With DFT (r2SCAN), we obtain for the O knock-on in InGaZnO4 (indium gallium zinc oxide) (layered, Ga/Zn-ordered structure, axes b < a < c, bonded to 2 Ga and 2 Zn, 182-atom cell at 0 K, kicked about 3° off the line of one of its bonds, away from that neighbour, 62° from pointing at a bonded neighbour, 102° from the c axis, on a line that passes 1.0 Å from the O atom 4.2 Å ahead, one trajectory after a recoil of 15.7 eV) (remark: not checked against measurements; may be off, as a trajectory didn't conserve energy well; may depend on the k-points and the cell's size) a potential energy over the perfect crystal's (at the trajectory's highest frame) of 11.64 eV.

With DFT (r2SCAN), we obtain for an O atom (bonded to 1 In, 2 Ga and 1 Zn; to 2 In, 1 Ga and 1 Zn without the defect; 2.89 Å from the defect) at an O vacancy with one H 6.8 Å away (charge +1; as H on metal; the missing O was bonded to 2 In, 1 Ga and 1 Zn; the metals nearest to the vacant site are Zn at 1.9 Å, In at 1.9 Å, Ga at 2.3 Å, In at 2.5 Å and In at 3.4 Å) in amorphous phase of In-Ga-Zn-O with 3:2:1 cation stoichiometry (remark: not checked against measurements; a learned potential made the glass; includes a lasting rearrangement of the glass; without the cell's charged background, about 0.2 eV higher per unit of positive charge; with the core hole its sign may differ) an initial-state O 1s binding-energy shift (relative to its element's mean in the defect-free film) of -0.28 eV and an initial-state O 1s binding-energy shift (relative to the same atom without the defect) of -0.12 eV.

Calculations on the point defect Pt_{Al} in cubic AuAl2 (purple gold) (space group #225) with PBEsol on r2SCAN geometries (remark: not checked against measurements) yield a solution energy (against bulk Pt and bulk Al) of 0.55 eV.

With rev-vdW-DF2, we obtain for solid Ti(C6H6NO)2(OtBu)2 (C6H6NO has SMILES [O-]Cc1ccccn1) (molecular crystal, space group P21/c, 8 formula units per primitive cell) a mean Ti-O bond length of 1.890 Å, a mean Ti-N bond length of 2.276 Å, a shortest intermolecular O-H contact of 2.22 Å, a shortest intermolecular C-H contact of 2.55 Å, a shortest intermolecular H-H contact of 2.05 Å and a shortest intermolecular Ti-C contact of 4.22 Å.